Simulation summary

At the HSE06 level, Cd₂Hg₂Zn₄Se₇S (No. 6) (remark: doubtful: it includes the strain energy of another functional's geometry) shows an energy of mixing from CdHgZn2S4 and CdHgZn2Se4 in the R3m structure of -4.173 meV/atom.